DFT results

Q: What does mTASK give for the (110) surface of YWC2 [Pnma] (4.3 Å film)?
A: The work function is 2.96 eV.

Q: What does vdW-DF3-opt2 give for the Mg2LaPd2 (100) surface [I4/mmm] (d_slab = 10.3 Å)?
A: The work function is 3.71 eV.

Q: What does DFT-LDA give for the Sn5SSe4 (100) surface [C2/m] (d_slab = 18.1 Å) (remark: doubtful: the cells may differ in a second way, such as a distortion that only some of them made, so their differences needn't come from the stated change)?
A: The work function is 4.62 eV.

Q: What does DFT (PBEsol) give for the PtAu3 (100) surface [I4/mmm] (d_slab = 8.2 Å)?
A: The work function is 5.41 eV.

Q: What does r2SCAN meta-GGA give for the AuCu4 (110) surface [I4/mmm] (d_slab = 3.8 Å)?
A: The work function is 4.90 eV.

Q: What does DFT (PBEsol) give for the Zr8N2O3 (110) surface [C2/m] (d_slab = 11.0 Å)?
A: The work function is 3.17 eV.

Task: estimate the DFT-LDA result for the CoGaGe (100) surface [P4/nmm] (d_slab = 11.8 Å).
Answer: work function 4.94 eV

Q: What does HISS give for a (001) film of Ni3P (thickness ≈ 10 Å, Co substituted for the outermost Ni) (remark: doubtful)?
A: The work function is 3.51 eV.